Simulation summary

1. monoclinic ordered Ta0.5Nb0.5C (space group #8), [001] axis strained by +1%, remaining dimensions unchanged: PET-OMat-S (machine-learned potential) E_strained − E_unstrained 1.781 meV atom⁻¹, σ (uniaxial, tension positive) 4.947 GPa
2. monoclinic GaInS3 (space group #8): PET-MAD-S 1.6 (machine-learned potential) (remark: doubtful: it relaxed to a cell whose proportions differ from the given one's by over 8%) E_f -0.7 eV per atom
3. cubic perovskite lanthanum cobaltite: r2SCAN+rVV10 electronic density of states near the Fermi level (within about 0.2 eV) 0.829 states/eV per atom, spin polarisation of the electronic states near the Fermi level -80.88 %
4. orthorhombic F3N3Ru2Sr2 (space group #42): DFT (PBE) unit-cell parameter a 7.683 Å, lattice parameter c 7.267 Å, calculated density 4.277 g/cc
5. rhombohedral GeO6PbZn2 (space group #146): SevenNet-l3i5 (machine-learned potential) lowest zone-centre optic mode frequency (negative when imaginary) 96.08 1/cm
6. trigonal silicon carbide (space group #156), [0001] axis strained by +3%, remaining dimensions unchanged: DFT (PBE) mh* (harmonic average over directions) 0.611 m_0; vs measured: unstrained SiC (6H, P63mc): hole mass 1 m_e (single overall value)
7. cubic LaMg (space group #221), constrained to the LaHg lattice: MS2 electronic density of states near the Fermi level (within about 0.2 eV) 0.919 states/eV per atom, average band velocity magnitude at EF 3.994 10⁵ m/s
8. CsCaH3 (space group Pm-3m), +2% biaxial strain in the (111) plane, other dimensions held: DFT-LDA lowest zone-centre optic mode frequency (negative when imaginary) 110.0 1/cm, mean electronic dielectric constant ε∞ 3.751, directionally averaged long-wavelength refractive index 1.937, optical anisotropy Δn (ne − no) 0.003
9. rhombohedral PbS2Sn (space group #166): DFT (PBE) (remark: without LO-TO splitting) highest optical phonon frequency at Γ 220 1/cm
10. rhombohedral ordered Si0.5Ge0.125Sn0.375 (space group #160), (0001) plane strained biaxially by +1.6%: PET-MAD-S 1.6 (machine-learned potential) cell volume per atom 26 A^3/atom
11. cobalt chloride, freestanding sheet: DFT (PBE) total magnetic moment per atom 1.0 μ_B/atom
12. orthorhombic AlB7N8 (space group #44): DFT-LDA (remark: doubtful) mh* (harmonic average over directions) 1.284 m_0